Computed values

compound; space group; case; method; remark; substitution energy E_sub [eV]
In2Al2As3Sb; P3m1; Te substituting for Sb, 1 in 4; N12; doubtful; 0.2
monoclinic Ga7Cu5Sc; No. 8; Zn replacing Ga (next to 4 Cu, 9 Ga and 1 Sc), substituted fraction x = 1/14; PET-MAD-S 1.6 (machine-learned potential); -; -0.1
cubic AlMo; No. 227; Zn replacing Al, substituted fraction x = 1/16; PBEsol; -; 0.8
cubic Al16Ni7Ti6; No. 225; Zn replacing Al (12-fold site), substituted fraction x = 1/16; r2SCAN; -; 0.6
Sr2Ag4ZnAl3; P-4m2; Ge substituting for Al (4-fold site), 1 in 12; r2SCAN; -; -0.2
monoclinic Mo3Ge4Si2; No. 12; In replacing Ge (next to 3 Ge, 5 Mo and 2 Si), substituted fraction x = 1/12; r2SCAN+SOC; doubtful: it includes the strain energy of another functional's geometry; 1.0
tetragonal Ga2Au; No. 139; Zn replacing Ga, -1% biaxial strain in the (001) plane, 1/16 doping; PBEsol; -; 0.2
hexagonal WN; No. 187; Bi replacing W, substituted fraction x = 1/18; AM05; doubtful: it includes the strain energy of another functional's geometry; 4.4
monoclinic Sn4Au2NiPd; No. 10; Al replacing Sn (6-fold site), substituted fraction x = 1/16; BEEF-vdW; doubtful: it includes the strain energy of another functional's geometry; -0.1
rhombohedral Ga2Fe3; No. 166; Sn replacing Ga, substituted fraction x = 1/14; r2SCAN; doubtful: the reference from which the result counts may be unsound; 0.9
orthorhombic Cu2CaO3; No. 59; Cl replacing O (4-fold site), substituted fraction x = 1/24; r2SCAN+D3(BJ); -; 2.0
perovskite SnBaO3; -; Ag replacing Sn, substituted fraction x = 1/7; optB88-vdW; doubtful: it includes the strain energy of another functional's geometry; 6.1
tetragonal ZrSiO4; No. 141; Mg replacing Si, substituted fraction x = 1/6; mBEEF; -; 7.5
monoclinic In3PAs2; No. 6; Te replacing P (site 1 of 2), substituted fraction x = 1/4; PBEsol+D3(BJ); doubtful: it includes the strain energy of another functional's geometry; 0.5
orthorhombic SnGa2Ti5; No. 69; Sb replacing Sn, substituted fraction x = 1/4; HSE06; -; -0.7
tetragonal HfCaLi2F8; No. 82; Pb replacing Li (site 2 of 2), substituted fraction x = 1/4; r2SCAN; doubtful: the cell isn't fully relaxed; 5.7
monoclinic Ag9Mg2Sr; No. 12; In replacing Ag (site 1 of 3), substituted fraction x = 1/27; PET-MAD-S 1.6 (machine-learned potential); -; -0.2
2H-WTe2; P63/mmc; As substituting for W, 1 in 8; r2SCAN+rVV10; -; 2.4
stannite SnZnCu2S4; -; Ca replacing Zn, substituted fraction x = 1/4; PBEsol; -; -1.7
Ca3Mg7Ag4; C2/m; Al substituting for Mg (site 2 of 4), 1 in 21; PBEsol; -; -0.1
monoclinic Ga5Mn2Hf; No. 12; Ta replacing Hf, substituted fraction x = 1/4; PBEsol; doubtful: it relaxed to a cell whose proportions differ from the given one's by over 8%; 1.1
tetragonal IrCa4; No. 141; Ni replacing Ir, substituted fraction x = 1/6; MACE-MPA-0 (machine-learned potential); -; 1.0
tetragonal Ag2Au2Sr; No. 139; Pd replacing Ag, substituted fraction x = 1/10; LDA; doubtful: it includes the strain energy of another functional's geometry; -0.3
rhombohedral Pb3MgS2Se2; No. 160; Bi replacing Pb (next to 6 S), substituted fraction x = 1/12; r2SCAN; -; 1.4
orthorhombic Sc4As3Te; No. 65; Lu replacing Sc (next to 5 As and 1 Te), substituted fraction x = 1/16; r2SCAN+SOC; doubtful: it includes the strain energy of another functional's geometry; -0.2
Ag17Cu3; P1; Li substituting for Ag (site 13 of 17), 1 in 34; r2SCAN; -; -0.5
wolframite-type NbScO4; -; Ta replacing Nb, substituted fraction x = 1/4; HSE06; doubtful: it includes the strain energy of another functional's geometry; -0.7
orthorhombic ZnHf3O; No. 63; In replacing Zn, substituted fraction x = 1/6; r2SCAN+rVV10; -; 0.4
Bi2Te3-type In2Te3; -; Se replacing Te (6-fold site), substituted fraction x = 1/21; LDA; doubtful: it includes the strain energy of another functional's geometry; -0.2
trigonal Nb5HfC3N3; No. 156; Pb replacing Hf, substituted fraction x = 1/4; PBEsol; -; 7.9
hexagonal TiHf5N6; No. 187; Bi replacing Hf (site 3 of 3), substituted fraction x = 1/20; SevenNet-0 (machine-learned potential); -; 7.0
trigonal CdAgLaP2; No. 156; Mg replacing Ag, substituted fraction x = 1/9; r2SCAN+rVV10; doubtful; -0.6